Calculated properties

According to PBEsol, Ag4CaAs2 (silver calcium arsenide) in #166 (lattice fixed to that of Ag4CaSb2) (remark: without LO-TO splitting) has a highest zone-center phonon frequency of 144 cm-1.
According to HSE06, ScZrN2 (scandium zirconium nitride) in #166 (remark: without LO-TO splitting) has a highest zone-center phonon frequency of 593 cm-1.
According to rigid-ion Morse (force field), Mg4GeSiO8 in P3m1 (remark: without LO-TO splitting) has a highest zone-center phonon frequency of 887 cm-1.
At the r2SCAN level, the Ta-W-Au compound TaWAu8 in #65 (remark: without LO-TO splitting) shows a highest zone-center phonon frequency of 169 cm-1.